Calculated properties

## o-HfO2 [Pca21, no. 29], Ag_Hf
HSE results
remark: less sure for a partly filled d or f shell; the carriers may be the host's own; a charge may not be stable; the host's gap may be too narrow
(+/0) level relative to the valence band maximum: 0.56 eV
donor ionization energy (+/0): 5.51 eV

## reaction Sc(MeCp)2* + H* → Sc(MeCp)* + MeCpH* on Al/Sc-terminated Al3Sc(111), MeCpH: 1-methylcyclopentadiene
RPBE//rev-vdW-DF2 results
remark: this method puts whole depositions too far uphill
ΔE of reaction with adsorbates at infinite separation: 0.48 eV

## fragmentation of adsorbed SiBr2CH3 into CH3 and SiBr2 adspecies on Si-terminated Mo3Si(110)
optB88-vdW//rev-vdW-DF2 results
remark: the same calculation in rev-vdW-DF2 missed its lab check
E_TS − E_IS, with the adsorbed reactant as initial state: 1.32 eV

## dissociation of an isolated BCl(OH) molecule into B(OH) and Cl⁻ upon capture of a free electron
ωB97M-V//ωB97X-D3(BJ) results
remark: not checked against measurements
thermodynamic energy threshold E_thr at 0 K: -0.57 eV

## dimerized Si(100)-(2×1) with one terminal Si-H bond per dimer atom, etch step (*Si)2(*SiH)SiF + HF(g) + H2O(g) → (*Si)2SiF2 + *SiH2 + H2O(g) (HF breaking the Si-Si dimer bond, with H2O as the proton's relay; doped with As; As in place of a subsurface Si, two bonds from the site), cell area 1.18 nm²
r2SCAN+rVV10 results
remark: not checked against measurements; a state is metallic, and so sensitive to the k-mesh
simultaneous adsorption energy of both reactant molecules (below zero when bound): -0.85 eV

## reaction Hhfac* → hfac* + H* on Al-terminated θ-CuAl2(001), Hhfac: hexafluoroacetylacetone (enol), hfac: hexafluoroacetylacetonate
r2SCAN+rVV10//rev-vdW-DF2 results
remark: not checked against measurements; the surface itself rearranges
ΔE of reaction with adsorbates at infinite separation: -0.43 eV

## a-In–Ga–Zn–O with cation ratio In:Ga:Zn = 2:1:2, In atom (bonded to 6 O at 2.09 to 2.46 Å), melt-quench model no. 2, without defects
HSE06 on r2SCAN geometries results
remark: such values missed their lab check, which had only other elements; a learned potential made the glass
¹¹⁵In quadrupole coupling C_Q (eQV_zz/h): 272 MHz

## the reaction SiHN(CH3)2* → N(CH3)2* + SiH* on Si-terminated HfSi(210) (axes b < c < a)
r2SCAN+rVV10//rev-vdW-DF2 results
remark: not checked against measurements
ΔE of reaction with adsorbates at infinite separation: 0.79 eV

## α-Al2O3 [R-3c], C on Al's site, charge 0, spin 1/2, about C3 symmetry, nucleus: Al with 6 O at 1.76 to 2.19 Å, 2.95 Å from the atom with the most spin, mean of 3 alike
HSE results
∫(ρ↑ − ρ↓) dV over the atom's Voronoi cell: 0.003 electrons
l = 0 projected spin population in the atom's PAW sphere: 0.001 electrons
p contribution to the site's PAW-sphere spin magnetisation: 0.001 electrons

## the Si adatom on Si/Zr-terminated C49 ZrSi2(001), ideal cut
r²SCAN results
remark: this method missed its lab check on pure metals' adatoms; a lower path may exist; uses lower magnetic states in which it wasn't relaxed; this ideal face wouldn't be stable in equilibrium
migration barrier perpendicular to [100]: 1.92 eV
hopping barrier across [100] measured from the deepest metastable state on the hop path: 1.63 eV

## T-phase (P42/nmc) Hf0.5Zr0.5O2 (101) film with 6 layers of metal ions and vacuum on both sides, indexed on a 3.6 × 3.6 × 5.2 Å cell, Hf and Zr in alternate planes, bare, doped with 1 Si for Hf per 45 Å² cell, dopants in the middle layers
r2SCAN+rVV10 results
remark: not checked against measurements; the k-mesh can miss a band edge
IP (surface with the higher vacuum level): 7.17 eV
ionization potential (IP) at the face with the lower vacuum level: 7.07 eV
E_EA on the high-vacuum-level side of the film: 3.08 eV
electron affinity relative to the lower of the film's two vacuum levels: 2.98 eV
theoretical E_g (counting any surface states): 4.10 eV

## Si-O scission by HF with HOAc (aqueous, SiO2 modeled as the cluster Si(OH)2F-OSi(OH)3), microsolvated by 3 additional H2O, c(preassociated etchant) = 1 mol/L, associative path
PBE0-D3(BJ)/SMD//B3LYP-D4 results
remark: this method missed its lab check; the change with temperature is unreliable
log10 of the Eyring rate constant per bond (s⁻¹) at 80 °C and 1 M preassociated etchant: 5.4

## Σ25 (430)[001] symmetric tilt grain boundary in CsCl-type NiAl
RPBE results
remark: not checked against measurements; may depend on the cell's size
grain boundary energy: 0.874 J/m2

## BaPtSi3 [I4mm, no. 107], at the r2SCAN equilibrium geometry
LAK + Boltzmann transport with a constant relaxation time results
remark: the same calculation in r2SCAN missed its lab check on Hall coefficients for a constant mean free path
295 K ordinary Hall coeff. (low field, B along a, − for electrons, + for holes): 1.86 ×10⁻¹⁰ m³/C
initial slope dρ_H/dB of the ordinary Hall resistivity at 295 K for B ∥ c (negative if electron-like): 4.90 ×10⁻¹⁰ m³/C
295 K ordinary Hall coeff. (low field, avg. over directions, − for electrons, + for holes): 2.87 ×10⁻¹⁰ m³/C

## H abstraction from adsorbed SiH2OC(CF3)(CHC(CF3)(O)), giving SiHOC(CF3)(CHC(CF3)(O))* + H*, on Cu(111)
rev-vdW-DF2 results
remark: not checked against measurements
ΔE of reaction with adsorbates at infinite separation: 0.12 eV

## Ir [Fm-3m, no. 225], isolated 1.78 nm thick (111) slab, thickness: 8 atomic layers, adsorbate: O (ordered, top side only), coverage: 7.8 atoms/nm²
PBEsol on rescaled r2SCAN geometries results
remark: not checked against measurements
energy of adsorption per oxygen atom from 1/2 O2, negative when bound, neglecting zero-point vibrations: -1.79 eV